DFT results

A surface Co atom (bonded to 7 Si, and to S of the adsorbate; 0.3 Å below the adsorbate-free surface's top heavy atom) beside intact adsorbed BuSH on clean Si-Co-Si trilayer-terminated CoSi2(111) (coverage 0.91 per nm²) was studied in r2SCAN+rVV10, where its shortest Co–Si bond length equals 2.28 angstrom, its largest bonded Co–Si distance equals 2.53 angstrom and its Co–S bond length to the adsorbate equals 2.25 angstrom.